Simulation summary

## Sc4N (space group Cmce)
r²SCAN results
V/N: 19.9 A^3/atom

## B2SbAs (space group Cm), uniaxial [100] strain of +2%
WC results
conduction-band effective mass: 0.29 m_e

## Sn4Se3Te, ultrathin sheet
PBEsol results
avg. NN distance r_NN: 2.736 Å
geometric thickness (center to center of the outermost atoms): 2.989 Å
a: 4.293 Å
unit-cell edge length b: 8.594 Å
average distance from the Sn site to its first coordination shell: 2.912 Å

## Pt2B (space group Pnnm), under 4 GPa
PBEsol results
calculated energy band gap: 0.00 eV

## CCl2F3I (space group Cmce), uniaxial [001] strain of -2.4%
rVV10 results
calculated minimum direct energy gap: 1.913 eV

## PtRu8 (space group I4/mmm)
PBEsol results
DOS within ~0.2 eV of E_F: 1.039 states/eV per atom

## MoWCo4Ni2 (space group Cmmm), +2.4% biaxial (010) strain at constant perpendicular cell length
MACE-MPA-0 (machine-learned potential) results
strain energy per atom: 23.12 meV atom⁻¹
mean in-plane normal stress in the tension-positive convention: 11.93 GPa

## BaSrCdP2 (space group Cmc2_1), fixed BaSrZnP2 cell
PBEsol results
direction-averaged hole mass m_h (harmonic mean): 0.330 m_e

## Au2AsPS8 (space group P-4)
r²SCAN results
calculated energy band gap: 0.74 eV

## Cs2LiNF6 (space group Fm-3m), under 3 GPa
PBEsol results
minimum optical phonon frequency ω_min at the Γ point (imaginary modes negative): -331.8 1/cm

## Cd4MgSe5 (space group I-4)
MACE-MPA-0 (machine-learned potential) results
V/N: 29.6 A^3/atom

## Nb2Ti3Cu4 (space group P-3m1)
PBEsol results
minimum optical phonon frequency ω_min at the Γ point (imaginary modes negative): 44.54 1/cm